With DFT (PBEsol), we obtain for rhombohedral ordered Ba0.5Sr0.5I1.5Cl0.5 (space group #160) (remark: doubtful: the cell and its end members may not have kept one structure) an energy of mixing from BaSrCl4 and BaSrI4 in the R-3m structure of 54.91 meV/atom.